Calculated properties

Formula	Symmetry	System	Method	Remark	E_B(Be 1s) − E_B(Be 1s, perfect crystal) [eV]
wurtzite BeO	P63mc	vacancy of O, charge 0, atom: Be with 3 O at 1.65 to 1.66 Å, 1.6 Å from the defect	PBEsol ΔSCF on r2SCAN geometries	such values missed their lab check, which had only other elements	-0.44